r2SCAN predicts that orthorhombic NiTi3N (#63) (constrained to the Zr3NiN lattice) (remark: without LO-TO splitting) has a highest phonon wavenumber at q = 0 (without LO–TO splitting) of 390 cm⁻¹. HSE06 predicts that rhombohedral Al4PbSb4S (#160) (remark: without LO-TO splitting) has a highest phonon wavenumber at q = 0 (without LO–TO splitting) of 427 cm⁻¹. r2SCAN gives Al3B2P3As2 (R3m) (+1.5% biaxial strain in the (0001) plane, other dimensions held) (remark: without LO-TO splitting) a highest phonon wavenumber at q = 0 (without LO–TO splitting) of 735 cm⁻¹. LDA gives orthorhombic BiZnI (#63) (-1.6% uniaxial strain parallel to [001]) (remark: without LO-TO splitting) a highest phonon wavenumber at q = 0 (without LO–TO splitting) of 200 cm⁻¹. PET-MAD-S 1.6+D3(BJ) (machine-learned potential) predicts that Al5AsSb4 (Cm) (remark: without LO-TO splitting) has a highest phonon wavenumber at q = 0 (without LO–TO splitting) of 344 cm⁻¹. HSE12 gives cubic AlZnCa (#216) (remark: without LO-TO splitting) a highest phonon wavenumber at q = 0 (without LO–TO splitting) of 215 cm⁻¹. PBEsol predicts that orthorhombic Ni2Sc2Ge (#71) (+3% biaxial strain parallel to (010), zero out-of-plane strain) (remark: without LO-TO splitting) has a highest phonon wavenumber at q = 0 (without LO–TO splitting) of 255 cm⁻¹. PBEsol predicts that Mn2Ru4Al3In3 (I4/mmm) (remark: without LO-TO splitting) has a highest phonon wavenumber at q = 0 (without LO–TO splitting) of 304 cm⁻¹.